{"formula": "bare monoclinic HfO2(-111)", "case": "reaction MgCp2 → Mg(C5H5)* + C5H5* (dissociative adsorption), in-plane supercell area of 1.31 nm²", "xc": "r2SCAN+rVV10", "energy of the slab's highest occupied state with respect to vacuum prior to reaction [eV]": -6.86, "vacuum-aligned lowest empty level of the slab before the surface reaction [eV]": -2.34, "change in the supercell dipole normal to the surface (positive outward), products adsorbed vs. before the step [e Å]": -0.06}